compound & space group & method & remark & formation energy [eV per atom] \\
\hline
monoclinic Cu$_2$Ir$_2$SO$_5$ & Cm & optPBE-vdW & doubtful: it includes the strain energy of another functional's geometry & -0.7 \\